First-principles data

Calculations on Bi1 Sb1 Se2 Te1 [R3m, rhombohedral] with PBE+D3(BJ) yield an average volume per atom of 28.9 A^3/atom.

Calculations on a sheet of S1 Se1 W1 (-2.4% biaxial strain in its plane) with PET-OMAD-S (machine-learned potential) yield a softest optical mode frequency at q = 0 (negative if unstable) of 198.1 cm⁻¹.